First-principles data

one-shot HSE06 on r²SCAN+rVV10 orbitals and geometries run on a free-standing (100) film of 3 cation layers cut from polar orthorhombic (Pca21) Hf0.5Zr0.5O2, polar axis c, Hf and Zr in alternate planes, bare (remark: not checked against measurements; it may have no barrier to the lower form; only metastable; the k-mesh can miss a band edge) finished: bulk-referenced electron affinity (positive polarization face) = 2.73 eV, electron affinity E_vac − E_C (bulk E_C, surface with negative bound polarization charge) = 2.86 eV